formula	system	method	remark	harmonic O–H stretch wavenumber [cm-1]	d(O–H) [angstrom]	Bader atomic charge of H [e]
hydrogen interstitial (H_i) in amorphous InGaZnO4	charge state -1, hydroxyl group, bonds O–Ga 1.96 Å, O–Zn 2.03 Å, O–In 2.48 Å, nearest H···O contact 1.8 Å	r²SCAN	a learned potential made the glass; this method's wavenumbers just missed their lab check	3346	0.983	0.59